First-principles data

A surface Ti atom (bonded to 7 Si, and to O of the adsorbate; 0.1 Å above the adsorbate-free surface's top heavy atom) beside intact adsorbed SiMe3(OMe) on bare C54-TiSi2(001) (coverage 0.64 per nm²) was studied in r2SCAN+rVV10 (remark: the thin slab distorts; the surface is metastable, as it has a lower form; at best metastable, as a reacted form is lower; a bond of the surface opens), where its minimum bond distance r_min(Ti–Si) equals 2.55 Å, its Ti-Si bond length (max) equals 2.97 Å and its bond length between surface Ti and adsorbate O equals 2.16 Å.